Simulation summary

CuPdO2 (Pmna) by r2SCAN and HSE06 → static εr 9.0
Cs2TiGe3O9 (P6_3/m) by DFT (r2SCAN) → static εr 11.8
potassium arsenide (P6_3/mmc) by r2SCAN and r2SCAN+rVV10 → static εr 11.8
Rb4Al2S5 (Pna2_1) by r2SCAN and r2SCAN+rVV10 → static εr 7.6
BaAg2F8 (I-4) by DFT (r2SCAN) → static εr 6.4
Mg2Mn(PO4)2 (P2_1/c) by r2SCAN+U and HSE06 → static εr 5.8
MgNiP2O7 (C2) by PBEsol+U → static εr 8.9
ZnSnP2O7 (P-1) by DFT (r2SCAN) → static εr 7.9